When a sheet of β-InSe [P63/mmc] (2 layers) is calculated with HSE06@PBE, the ionization energy is 6.03 eV. When the Se(Te)× defect (site 1 of 2) in a sheet of Al8S3SeTe4 (32-atom cell) is calculated with HSE06@PBE (remark: doubtful), the ionization energy is 5.62 eV. When a (11-20)-oriented AlAsGa2Sb2 surface [P3m1, No. 156] (4.3 Å film) is calculated with revPBE, the ionization energy is 4.86 eV. We ran PBEsol+D3(BJ) on an atomically thin sheet of CdCl2 [R-3m, No. 166] (3 layers) and found that its ionization energy is 7.95 eV.